crystal; space group; functional; remark; energy of formation [eV/atom]
TiZr6Bi; P3; r²SCAN; -; -0.13
CoAsO4; P2/m; RPA@r2SCAN; -; -1.25
Ga2AlPAs2; P3m1; DFT-LDA; doubtful: it includes the strain energy of another functional's geometry; -0.41
In3GaSe3S; R3m; DFT-LDA; doubtful: it includes the strain energy of another functional's geometry; -0.54
Pd3Se2; Cmcm; WC; doubtful: it includes the strain energy of another functional's geometry; -0.25
Ru2Ni2Cu2AlGa; P4mm; RPA@PBEsol; doubtful: it includes the strain energy of another functional's geometry; -0.13
MnCr3Te4; P-42m; PET-OMat-S (machine-learned potential); -; 0.05
Mg5Y; P4/mmm; WC; -; -0.04
CoNi2Si4; R-3m; GGA-PBEsol; -; -0.46
Cu4Se; P-421c; GGA-PBEsol; -; 0.21
Ag2LaSbTe3S; Pm; AM05; doubtful: it includes the strain energy of another functional's geometry; -0.52
Zn4N; Pm-3m; r²SCAN; -; 0.37
Mg2LaTaO6; C2/m; SCAN; doubtful: it includes the strain energy of another functional's geometry; -3.16
ZnTiF6; Fm-3m; vdW-DF; -; -3.20
Sr2Pt3LiSb4; P-4m2; vdW-DF-C09; doubtful: it includes the strain energy of another functional's geometry; -0.75
BeAg2GeS4; I-42m; DFT-LDA; doubtful: it includes the strain energy of another functional's geometry; -0.45